Be3Cu2Rh [No. 164]
functional: r2SCAN meta-GGA
formation energy per atom: -0.3 eV/atom

In13Ni15RbCsSb4 [No. 160]
functional: r²SCAN+rVV10
formation energy per atom: -0.2 eV/atom

Cu2SiO3 [No. 38]
functional: r2SCAN meta-GGA
formation energy per atom: -1.6 eV/atom

ordered Hg0.25Cd0.75 [No. 164]
functional: r²SCAN+rVV10
formation energy per atom: 0.0 eV/atom
expt.: HgCd3 (phase not stated): formation enthalpy = -0.74 kcal/mol

Ca3CrO5 [P4/nmm]
functional: r²SCAN+U
formation energy per atom: -2.9 eV/atom

AgZnInO3 [R3m]
functional: r2SCAN meta-GGA
formation energy per atom: -1.4 eV/atom

AlFe3ZrSc [No. 186]
functional: r2SCAN meta-GGA
formation energy per atom: -0.3 eV/atom

Be4HgTe5 [No. 119]
functional: r²SCAN+rVV10
formation energy per atom: -0.4 eV/atom

ZnNi2Si [No. 225]
functional: r2SCAN meta-GGA
formation energy per atom: -0.4 eV/atom

TaZr2KON3 [No. 160]
functional: DFT (PBEsol)
formation energy per atom: -1.7 eV/atom

Co2MnTaSb2 [No. 115]
functional: r2SCAN meta-GGA
formation energy per atom: -0.3 eV/atom

aluminum trifluoride [No. 2]
functional: r2SCAN meta-GGA
formation energy per atom: -3.8 eV/atom
expt.: AlF3 (hexagonal, R-3c): formation enthalpy = -1504.1 kJ/mol (298 K)